DFT results

SrPS4 (P-1) was studied in r²SCAN+rVV10, where its atomic volume equals 25 Å3/atom.